With PBE0-D3(BJ)//ωB97X-D3(BJ), we obtain for the gas-phase dissociative ionization e⁻ + SiMe2F2 → SiMe2F + F⁺ + 2 e⁻ (remark: not checked against measurements) a thermochemical reaction threshold ΔE(0 K) of 24.18 eV.
Calculations on Er on W's site in 2H-WS2 (P63/mmc) with DD-RSH-CAM yield a shortest Er–S bond length, q = -1 of 2.56 Å, an off-centre displacement of the Er atom at charge -1 of 0.02 Å, a shortest Er–S bond length, q = -2 of 2.56 Å, an off-centre displacement of the Er atom at charge -2 of 0.01 Å, a shortest Er–S bond length, q = -3 of 2.56 Å and an off-centre displacement of the Er atom at charge -3 of 0.01 Å.
With r2SCAN, we obtain for a free-standing (0001) slab, 1.75 nm thick, of molybdenum phosphide MoP (P-6m2, No. 187) (11-atomic-layer slab, Mo termination on both surfaces, ordered N overlayer adsorbed on the upper one at a coverage of 5.5 atoms/nm², 300 K, current ∥ [11-20], atomic-sphere projection) a ballistic conductance projected onto layer 6 from the top (P), normalised to the total of 0.8 %, a ballistic conductance projected onto layer 7 from the top (Mo), normalised to the total of 14.0 %, a ballistic conductance projected onto layer 8 from the top (P), normalised to the total of 0.9 %, a ballistic conductance projected onto layer 9 from the top (Mo), normalised to the total of 19.0 %, a ballistic conductance projected onto layer 10 from the top (P), normalised to the total of 0.7 % and a ballistic conductance projected onto layer 11 from the top (Mo), normalised to the total of 18.8 %.
With r²SCAN-D4//ωB97X-D3(BJ), we obtain for the gas-phase dissociative ionization e⁻ + 1-C4H8 → CH2CHCH2CH2⁺ (rearranged) + H + 2 e⁻ (parent molecule: 1-butene) a thermochemical reaction threshold ΔE(0 K) of 10.76 eV.
Calculations on an isolated Sb⁰–Ba⁰ atom pair (ΔE = E_pair − ΣE_atom, lowest electronic state identified) with scalar-relativistic PBE0 (remark: not checked against measurements) yield an interatomic potential energy U(r) at r = 0.35 Å of 10135.6 eV, an interatomic potential energy U(r) at r = 0.4 Å of 7083.6 eV, an interatomic potential energy U(r) at r = 0.45 Å of 5077.0 eV, an interatomic potential energy U(r) at r = 0.5 Å of 3733.4 eV, an interatomic potential energy U(r) at r = 0.6 Å of 2065.3 eV and an interatomic potential energy U(r) at r = 0.7 Å of 1236.0 eV.
Calculations on the reaction H2O2 + Si(OH)(OSiH3)3 → H2O + Si(OOH)(OSiH3)3 in aqueous solution (undissociated solutes at 1 mol L⁻¹ in pure water, no explicit solvent molecules) with ωB97M-V/C-PCM//B3LYP-D4 (remark: checked against only a few measurements) yield a free energy of reaction ΔG_r (T = 25 °C) of 23.7 kJ/mol.
With r2SCAN, we obtain for an In atom (bonded to 7 O at 2.10 to 2.64 Å) in a-InGaZnO (In:Ga:Zn = 3:1:2) (pristine structure from quench run 7) (remark: such values missed their lab check, which had only other elements; a learned potential made the glass) a quadrupole coupling constant C_Q of ¹¹⁵In of 269 MHz and an asymmetry η_Q of the quadrupole coupling tensor of 0.86.
Calculations on the gas-phase reaction SiMe3(OEt) → SiHMe3 + MeCHO with transition-state theory on ωB97M(2)//PBE0-D3(BJ) (remark: not checked against measurements) yield a log10[k∞(200 °C)/s⁻¹] of -20.6, a log10[k∞(300 °C)/s⁻¹] of -14.7 and a log10[k∞(400 °C)/s⁻¹] of -10.6.